{"formula": "B2O6SrV (100)", "sg": "P-1", "case": "terminated by a half-occupied layer of O over B, O, a half-occupied layer of O and SrV", "xc": "r2SCAN+U", "energy of the lowest unoccupied surface state below the CBM [eV]": 0.21, "mean of the two principal surface stresses (tension positive) [N/m]": 0.1}